{"compound": "ZrSn3S8", "space_group": "R-3m", "system": "+0.75% (0001) biaxial strain", "method": "PET-OMat-S+D3(BJ) (machine-learned potential)", "energy relative to the unstrained cell [meV/atom]": 0.800, "mean in-plane stress, positive in tension [GPa]": 0.739}
{"compound": "SrPbCrNbO6", "space_group": "F-43m", "system": "-1.5% (001) biaxial strain", "method": "PET-OMat-S (machine-learned potential)", "energy relative to the unstrained cell [meV/atom]": 6.175, "mean in-plane stress, positive in tension [GPa]": -5.262}